MACE-MPA-0 (machine-learned potential) gives the (101) surface plane of NbV₅W₄ in P4/mmm, #123 (12.0 Å slab) an E_surf of 3.29 J/m². DFT (PBEsol) predicts that the (11-20) surface of hcp Au in P63/mmc (5.7 Å film) has an E_vac − EF of 5.18 eV. Experiment gives Au (Fm-3m) a work function of 5.28 eV (contact potential difference). r²SCAN+D3(BJ) predicts that CaHfBr₆ in Pmma, #51 has a GH of 12.40 GPa, a Hill-averaged Young's modulus of 32.01 GPa and a Hill-averaged Poisson ratio of 0.290. DFT (PBEsol) gives Ga5P3As2 in Imm2 a conduction-band effective mass of 0.08 m₀. DFT (PBEsol) gives an aluminum dopant on a germanium site in SrAuCuGe₂ in I4̄m2, #119 (substituted fraction x = 1/10) an energy of substitution of 0.06 eV. DD-r²SCANH predicts that a palladium dopant on a tin site in cassiterite (tin(IV) oxide) (substituted fraction x = 1/8) has a calculated widest DOS gap near the Fermi level EF of 3.782 eV and a calculated energy gap between occupied and unoccupied states of 3.782 eV. In experiments on undoped SnO2 (rutile, P42/mnm), the band gap is 3.5 eV. HISS gives the (001) surface plane of Pt₂Ag₃ in I4/mmm, #139 (10.3 Å slab) a calculated VBM–CBM gap of 0.00 eV. mBEEF predicts that ordered In₀.₂₅Al₀.₇₅As₀.₇₅Sb₀.₂₅ in Cm, #8 has a calculated VBM–CBM gap of 1.25 eV. DD-r²SCANH gives ordered Ga₀.₇₅Al₀.₂₅As₀.₅Sb₀.₅ in Cmm2, #35 a calculated widest DOS gap near the Fermi level EF of 0.815 eV and a calculated energy gap between occupied and unoccupied states of 0.815 eV. r²SCAN+SOC gives Sr₂IrCd₂ in C2/m, #12 a calculated VBM–CBM gap of 0.00 eV. HSE06 hybrid DFT gives a lead dopant on a tin site in U₂Ru₂Sn in P4/mbm, #127 (substituted fraction x = 1/6) a D(E) averaged from about 0.4 eV below to about 0.4 eV above EF of 0.781 states/eV per atom. HISS+SOC predicts that the (112̄0) surface plane of ZrTa₂SiC₄ in P3m1, #156 (6.7 Å slab) has a calculated lowest direct bandgap of 0.982 eV. DFT (PBEsol) predicts that CoPdNi₂ in R3m, #160 has a D(E) averaged from about 0.2 eV below to about 0.2 eV above EF of 1.246 states/eV per atom, a ⟨vF⟩ of 2.815 10⁵ m/s, a near-EF spin polarization of -70.63 % and a highest spin magnetic moment among all atomic sites of 1.819 Bohr magnetons. DFT (PBEsol) gives Ca₆VO₈ in Fm3̄m, #225 a magnetic moment per atom of 0.07 μB/atom. SOGGA predicts that Hf substituting for Zr (16-fold site) in Zr4CuN2 in P21/m (1 in 16) has a D(E) averaged from about 0.4 eV below to about 0.4 eV above EF of 0.519 states/eV per atom. r2SCAN meta-GGA gives ordered Sc₃In₀.₅Ga₀.₅ in P4/mmm, #123 a lattice parameter along the a axis of 4.457 angstrom and a unit cell dimension c of 8.882 angstrom. HSEsol+SOC predicts that the (001) surface plane of LaBrI₂ in P2₁/m, #11 (15.0 Å slab) has a calculated lowest direct bandgap of 3.392 eV. DFT (PBEsol) gives the (001) surface plane of Pd₆NiIn₅ in Immm, #71 (6.5 Å slab) an E_vac − EF of 4.38 eV. OFR2 predicts that a neutral barium vacancy (next to 6 Se) in Ba₃Se₂Po in P3̄m1, #164 (24-atom supercell, referenced to the pure elements) (remark: doubtful: it includes the strain energy of another functional's geometry) has a ΔEf of 6.32 eV. PET-OMat-S (machine-learned potential) gives a lead dopant on an aluminum site in MoSi2-type Au₂Al (substituted fraction x = 1/9) an energy of substitution of 2.03 eV. HSE06 hybrid DFT predicts that the (101) surface plane of ZrVAg in P4/nmm, #129 (11.8 Å slab) (remark: doubtful: it includes the strain energy of another functional's geometry) has an E_surf of 1.69 J/m². r2SCAN meta-GGA predicts that the (010) surface plane of FrRbO₄ in C2/m, #12 (8.5 Å slab) has a D(E) averaged from about 0.2 eV below to about 0.2 eV above EF of 1.936 states/eV per atom. MGGAC predicts that neutral zirconium on the niobium site in Zr₂Ti₂NbN₅ in R3m, #160 (supercell of 40 atoms) (remark: doubtful: the cells may differ in a second way, such as a distortion that only some of them made, so their differences needn't come from the stated change) has a D(E) averaged from about 0.4 eV below to about 0.4 eV above EF of 0.365 states/eV per atom. optPBE-vdW predicts that a thin film exposing the (101̄0) face of TiCr₂ (about 8 Å thick, with iron in place of the outermost chromium) has an E_vac − EF of 4.21 eV.